First-principles data

formula; space group; system; theory; remark; magnetization M [μB per atom]
Co2NiIn3; P4/mmm; -; DFT (r2SCAN); -; 0.31
Cr2Ga2SeS5; Cm; in the ferromagnetic phase; LDA+U; -; 0.60
rock-salt NiO; -; ε_biax = +0.8% in the (001) plane; DFT (PBEsol); not the ground state; 0.57
ScNbMnFe; P42/mmc; ε_biax = +1.5% in the (001) plane; LDA (VWN); -; 0.00
VPt2SSe5; Cm; -; r2SCAN+D3(BJ); -; 0.11
NpOs2Si2; I4/mmm; -; DFT (PBEsol); -; 0.64
IrCo2Ni8; C2/m; -3% uniaxial strain along [010]; DFT (PBEsol); -; 0.77
SiMnSe4; C2/m; ε_biax = -0.5% in the (100) plane; r2SCAN+rVV10; -; 0.49
VPt2S6; R-3; spins ferromagnetic; PBEsol+SOC; -; 0.12
DyOF; R-3m; -; DFT (PBEsol); -; 1.67
MnFe3Co3Ni; Pmm2; keeping the MnFe3Pt3Ni lattice; DFT (PBEsol); -; 2.16
Sc2FeVO6; R3; ε_biax = -2.4% in the (0001) plane; vdW-DF-C09; -; 0.52
BaCaRuGaO6; F-43m; -; SCAN; not the ground state; 0.30
NaCa2Fe2N3; Cc; -; DFT (r2SCAN); -; 0.00
Mn2InGe; P4/mmm; -; PBEsol+SOC; -; 0.94
Ni8N; Fm-3m; +1.5% uniaxial strain along [001]; DFT (PBEsol); -; 0.25